DFT results

When NbSn2S5Se (P3m1) is calculated with r2SCAN meta-GGA, the electronic DOS in a window of about ±0.2 eV centered on the Fermi energy is 0.276 states/eV per atom.
We ran DFT (PBEsol) on a sheet of hafnium niobium molybdenum sulfide (HfNbMoS6) and found that its mean nearest-neighbor separation is 2.443 Å, its thickness d from the bottommost to the topmost atom is 3.056 Å, its a is 5.804 Å and its mean bond length between the Nb site and its 6 nearest neighbours is 2.462 Å.
When TaC (P-6m2) (on the lattice of TaN) is calculated with SCAN, the electronic DOS in a window of about ±0.2 eV centered on the Fermi energy is 0.679 states/eV per atom and the Fermi velocity averaged over the Fermi surface is 4.404 10⁵ m/s.
When purple plague (AuAl2) (Fm-3m) ([001] axis strained uniaxially by +0.75%) is calculated with PET-OMat-S (machine-learned potential), the strain energy per atom is -0.036 meV atom⁻¹ and the stress along the uniaxial loading direction (positive for tension) is -0.106 GPa.
When calcium manganese antimonide (CaMnSb2) (I4/mmm) is calculated with PET-OMat-S (machine-learned potential) (remark: not the ground state), the cell volume per atom is 25.1 Å^3/atom.
When LaSi2TaO8 (I-4m2) is calculated with DFT (PBE) (remark: without LO-TO splitting), the ω_max(Γ) is 1008 cm-1.
When ordered Mg0.6Zn0.4S (Immm) ([010] axis strained uniaxially by -2%) is calculated with DFT (PBEsol), the strain energy per atom is 3.081 meV atom⁻¹ and the stress along the uniaxial loading direction (positive for tension) is -2.943 GPa.
When cesium sodium cobalt fluoride (Cs2NaCoF6) (Fm-3m) is calculated with DFT (PBE), the net magnetic moment μ is 0.40 μ_B/atom.
We ran DFT (PBEsol) on ordered KTa0.5Nb0.5O3 (R3m) and found that its E_form is -2.70 eV per atom.
When a sheet of vanadium telluride (VTe2) is calculated with HSE06 hybrid DFT, the electron affinity is 4.71 eV.
We ran MACE-MPA-0 (machine-learned potential) on cesium sodium manganese fluoride (CsNaMnF6) (F-43m) and found that its lowest optical-branch frequency at the BZ center (negative for an imaginary mode) is -64.58 cm-1.
When CaAgZn (C2/m) (+1.5% biaxial strain in the (001) plane) is calculated with PET-OMAD-S (machine-learned potential), the cell volume per atom is 21.4 Å^3/atom.
We ran revPBE on FePI (Pmn2_1) (uniaxially strained by +2% along [010], zero transverse strain) and found that its strain energy per atom is 2.417 meV atom⁻¹ and its stress along the uniaxial loading direction (positive for tension) is 1.845 GPa.
We ran DFT (PBEsol) on titanium vanadium chromium carbide (TiVCr2C2) (P4mm) and found that its E_form is -0.49 eV per atom.
When PbGe4Se2Te3 (Cm) is calculated with DFT (PBEsol), the calculated smallest direct gap is 0.251 eV.
Experimentally, Pd (Fm-3m) has a bulk modulus of 187 GPa (fcc). When face-centered cubic Pd is calculated with DFT (PBEsol), the bulk modulus B is 207 GPa.